First-principles data

compound, space group, system, method, onset of strong absorption (10 per μm) [eV], reflectance at 589 nm [%], refractive index at 589 nm, extinction coefficient at 589 nm, refractive index at 193 nm, extinction coefficient at 193 nm, observed
CsRbK2Cl4, P2/m, -, SCAN+rVV10, 6.389, 5.482, 1.611, 0.000, 2.012, 0.163, -
CsRbK₂Sr₄Bi₄, "I4mm, no. 107", -, DFT (PBEsol), 1.703, 36.64, 3.754, 1.048, 0.720, 1.050, -
tetragonal InTe, I4/mcm, "+2.4% uniaxial strain along [001], other dimensions held", SCAN, 1.827, 43.04, 4.643, 0.874, 0.986, 2.144, -
Sr₂AgO₂I, "R-3m, no. 166", -, DD-r2SCANH, 4.928, 10.11, 1.932, 0.000, 2.227, 0.906, -
Bi2Se3, P-421c, -, sX-LDA, 1.759, 47.52, 4.567, 1.954, 0.881, 1.554, -
PbTiGeO5, C2/c, -, r2SCAN meta-GGA, 3.101, 18.16, 2.485, 0.000, 2.161, 1.121, -
BaLi₄Sb₂, "R-3m, no. 166", under +2.25% shear between [0001] and [11-20], HSE03, 1.899, 36.92, 3.788, 1.046, 0.961, 1.894, -
Bi₄Ge₃O₁₂, "I4/mmm, no. 139", -, HSE06+D3(BJ), 4.787, 16.58, 2.374, 0.000, 2.937, 1.686, "Bi4Ge3O12 (phase not stated): refractive index 2.15 (single crystal, scintillator)"
K2Au2TiSe4, C222, -, TASK, 2.379, 23.83, 2.904, 0.094, 1.876, 0.715, -
Cu₂InAlSe₄, "C2, no. 5", -, AK13, 1.920, 29.37, 3.015, 0.977, 2.483, 1.198, -
BiTaO₄, "I4₁/amd, no. 141", -, r2SCAN meta-GGA, 4.590, 14.88, 2.256, 0.000, 2.641, 1.512, -
YSc3BN5, Imm2, -, HSE06 hybrid DFT, 2.102, 30.95, 3.438, 0.472, 2.265, 1.441, -
K₂Al₂Se₃S, "Pm, no. 6", in the unit cell of Rb₂Al₂Se₃S, DFT (PBEsol), 3.774, 13.59, 2.168, 0.000, 1.995, 1.824, -
YLuH₂O₂S₂, "Pm, no. 6", (001) in-plane biaxial strain of -1.2%, DSH, 5.190, 13.00, 2.128, 0.000, 2.721, 1.011, -
PdGeS₃, "C2/m, no. 12", -, rev-vdW-DF2, 1.869, 36.92, 3.885, 0.878, 2.043, 1.870, -
SeO₂, "P4₂/mbc, no. 135", -, rev-vdW-DF2, 3.761, 16.21, 2.348, 0.000, 1.503, 1.394, refractive index 1.76 (at 589 nm)
BaSrLaTaO₆, "Cm, no. 8", -, GW (G0W0@r2SCAN), 5.986, 11.32, 2.014, 0.000, 3.017, 0.512, -
SrBi₂S₄, "Cmcm, no. 63", -, TPSS, 2.089, 40.89, 4.489, 0.500, 1.375, 1.480, -
LuAlTa₂N₄O₂, "Fmm2, no. 42", -, r2SCAN+rVV10, 2.277, 28.48, 3.237, 0.390, 1.982, 1.622, -
HgMoO₄, "P2/c, no. 13", -, rMGGAC, 3.080, 21.14, 2.702, 0.000, 1.705, 1.159, -
SiI₄, "I-43m, no. 217", -, rev-vdW-DF2, 3.108, 15.34, 2.288, 0.004, 1.746, 0.570, -
Lu₂Hf₂O₇, "C2/m, no. 12", -, r2SCAN meta-GGA, 6.064, 9.925, 1.920, 0.000, 2.695, 0.499, -
Be4MgTe5, I-4m2, on the lattice of Be4CdTe5, r2SCAN meta-GGA, 3.877, 21.88, 2.757, 0.000, 1.700, 2.982, -
CaTiP2O8, C2/m, -, DFT (PBEsol), 3.155, 13.32, 2.150, 0.000, 1.713, 0.411, -